Simulation summary

Calculations on Co3Fe4Ni (space group P4/mmm) with EAM (force field) yield a lowest zone-center optical phonon frequency (negative if imaginary) of 78.06 cm⁻¹. With r²SCAN, we obtain for As2BIn (space group P-4m2) (+4.5% biaxial strain in (001), no Poisson relaxation) a lowest zone-center optical phonon frequency (negative if imaginary) of 90.46 cm⁻¹. Calculations on C3Pb3Si2 (space group Amm2) with PET-OMAD-S (machine-learned potential) (remark: doubtful: it relaxed to a cell whose proportions differ from the given one's by over 8%) yield a lowest zone-center optical phonon frequency (negative if imaginary) of -80.02 cm⁻¹. Calculations on MnPtAgSn (space group F-43m) with MACE-MPA-0 (machine-learned potential) yield a lowest zone-center optical phonon frequency (negative if imaginary) of 81.10 cm⁻¹.